First-principles data

compound	system	functional	remark	⁹¹Zr Fermi contact term A_iso [MHz]
baddeleyite (zirconium dioxide)	complex formed by aluminum incorporated on the zirconium sublattice and tantalum incorporated on the zirconium sublattice (Al_Zr–Ta_Zr), charge +1, spin 1/2, about C1 symmetry, nucleus: Zr with 7 O at 2.04 to 2.36 Å, 2.36 Å from the atom with the most spin	r2SCAN on HSE06 geometries	a lower, rearranged state exists; the isotropic part is numerically unsure by about 3 MHz; the isotropic part lacks core polarization; in a test radical the isotropic part was over 25% off the all-electron value	8.24